compound  space group  method  result
RbAcSiO4  P2_1/m  r2SCAN+SOC  valence spin splitting 0.00 meV; valence spin splitting coefficient α 0.00 eV Å; conduction spin splitting 0.00 meV; conduction spin splitting coefficient α 0.00 eV Å
Cs2RbAg3Sb2  R-3m  r2SCAN+SOC  valence spin splitting 0.00 meV; valence spin splitting coefficient α 0.00 eV Å; conduction spin splitting 0.00 meV; conduction spin splitting coefficient α 0.00 eV Å
BiAuO2  C2/m  r2SCAN+SOC  valence spin splitting 0.00 meV; valence spin splitting coefficient α 0.00 eV Å; conduction spin splitting 0.00 meV; conduction spin splitting coefficient α 0.00 eV Å
PtSe2O5  C2/c  r2SCAN+SOC  valence spin splitting 0.00 meV; valence spin splitting coefficient α 0.00 eV Å; conduction spin splitting 0.00 meV; conduction spin splitting coefficient α 0.00 eV Å
KY(SeO4)2  C2/m  r2SCAN+SOC  valence spin splitting 0.00 meV; valence spin splitting coefficient α 0.00 eV Å; conduction spin splitting 0.00 meV; conduction spin splitting coefficient α 0.00 eV Å
La(CO3)(OH)  P212121  r2SCAN+SOC  valence spin splitting 10 meV; conduction spin splitting 0.00 meV
C8H6BrNS2  P2_1  r2SCAN+SOC  valence spin splitting 6 meV; conduction spin splitting 2 meV
Ag2TeI4  I4/m  r2SCAN+SOC  valence spin splitting 0.00 meV; valence spin splitting coefficient α 0.00 eV Å; conduction spin splitting 0.00 meV; conduction spin splitting coefficient α 0.00 eV Å
Cs2Zn5(HPO4)6·4H2O  P-1  r2SCAN+SOC  valence spin splitting 0.00 meV; valence spin splitting coefficient α 0.00 eV Å; conduction spin splitting 0.00 meV; conduction spin splitting coefficient α 0.00 eV Å
C9H9Br2CuN2  C2/m  r2SCAN+SOC  valence spin splitting 0.00 meV; valence spin splitting coefficient α 0.00 eV Å; conduction spin splitting 0.00 meV; conduction spin splitting coefficient α 0.00 eV Å
C11H12N2S  P-1  r2SCAN+SOC  valence spin splitting 0.00 meV; valence spin splitting coefficient α 0.00 eV Å; conduction spin splitting 0.00 meV; conduction spin splitting coefficient α 0.00 eV Å
Ba2BiGa11O20  Cm  r2SCAN+SOC  valence spin splitting 9 meV; valence spin splitting coefficient α 0.06 eV Å; conduction spin splitting 190 meV; conduction spin splitting coefficient α 1.3 eV Å
RbSrHgBi  F-43m  r2SCAN+SOC  valence spin splitting 28 meV; valence spin splitting coefficient α 1.1 eV Å; conduction spin splitting 62 meV; conduction spin splitting coefficient α 1.5 eV Å
BaLa2PtTe5  P4/mbm  r2SCAN+SOC  valence spin splitting 0.00 meV; valence spin splitting coefficient α 0.00 eV Å; conduction spin splitting 0.00 meV; conduction spin splitting coefficient α 0.00 eV Å
ordered Ba3As0.5P1.5  R3  r2SCAN+SOC  valence spin splitting 0.00 meV; valence spin splitting coefficient α 0.07 eV Å; conduction spin splitting 0.00 meV
orthorhombic BaF2  Pnma  r2SCAN+SOC  valence spin splitting 0.00 meV; valence spin splitting coefficient α 0.00 eV Å; conduction spin splitting 0.00 meV; conduction spin splitting coefficient α 0.00 eV Å
KPb2(CO3)2F  P63/mmc  r2SCAN+SOC  valence spin splitting 0.00 meV; valence spin splitting coefficient α 0.00 eV Å; conduction spin splitting 0.00 meV; conduction spin splitting coefficient α 0.00 eV Å
IrGeP  Pmn2_1  r2SCAN+SOC  valence spin splitting 0.00 meV; conduction spin splitting 62 meV
Cs2RbGaBr4  Imma  r2SCAN+SOC  valence spin splitting 0.00 meV; valence spin splitting coefficient α 0.00 eV Å; conduction spin splitting 0.00 meV; conduction spin splitting coefficient α 0.00 eV Å
ZnCN3H6I3  P1  r2SCAN+SOC  valence spin splitting 0.00 meV; valence spin splitting coefficient α 0.07 eV Å; conduction spin splitting 10 meV; conduction spin splitting coefficient α 0.31 eV Å
BaBiS3  P212121  r2SCAN+SOC  valence spin splitting 9 meV; conduction spin splitting 44 meV
Sc2OI3  C2/m  r2SCAN+SOC  valence spin splitting 0.00 meV; valence spin splitting coefficient α 0.00 eV Å; conduction spin splitting 0.00 meV; conduction spin splitting coefficient α 0.00 eV Å
Cs4SrCd3F12  Im-3m  r2SCAN+SOC  valence spin splitting 0.00 meV; valence spin splitting coefficient α 0.00 eV Å; conduction spin splitting 0.00 meV; conduction spin splitting coefficient α 0.00 eV Å
K2TlLaO4  P2/m  r2SCAN+SOC  valence spin splitting 0.00 meV; valence spin splitting coefficient α 0.00 eV Å; conduction spin splitting 0.00 meV; conduction spin splitting coefficient α 0.00 eV Å
GeAs4S8  F-43m  r2SCAN+SOC  valence spin splitting 0.00 meV; conduction spin splitting 0.00 meV
FrAuPo  Pmma  r2SCAN+SOC  valence spin splitting 0.00 meV; valence spin splitting coefficient α 0.00 eV Å; conduction spin splitting 0.00 meV; conduction spin splitting coefficient α 0.00 eV Å
CsCuF6  R-3m  r2SCAN+SOC  valence spin splitting 0.00 meV; valence spin splitting coefficient α 0.00 eV Å; conduction spin splitting 0.00 meV; conduction spin splitting coefficient α 0.00 eV Å
O3-NaRhO2  R-3m  r2SCAN+SOC  valence spin splitting 0.00 meV; valence spin splitting coefficient α 0.00 eV Å; conduction spin splitting 0.00 meV; conduction spin splitting coefficient α 0.00 eV Å
C3H5BrCuN3S  P2_1/c  r2SCAN+SOC  valence spin splitting 0.00 meV; valence spin splitting coefficient α 0.00 eV Å; conduction spin splitting 0.00 meV; conduction spin splitting coefficient α 0.00 eV Å
BaSrSi  Pnma  r2SCAN+SOC  valence spin splitting 0.00 meV; valence spin splitting coefficient α 0.00 eV Å; conduction spin splitting 0.00 meV; conduction spin splitting coefficient α 0.00 eV Å
C5H14AsF3O2P2  P-1  r2SCAN+SOC  valence spin splitting 0.00 meV; valence spin splitting coefficient α 0.00 eV Å; conduction spin splitting 0.00 meV; conduction spin splitting coefficient α 0.00 eV Å
CeSe2Cl2  C2/m  r2SCAN+SOC  valence spin splitting 0.00 meV; valence spin splitting coefficient α 0.00 eV Å; conduction spin splitting 0.00 meV; conduction spin splitting coefficient α 0.00 eV Å